Computed values

[MACE-MPA-0+D3(BJ) (machine-learned potential)] HfAg3NaS4 [No. 215]: heat of formation = -0.76 eV per atom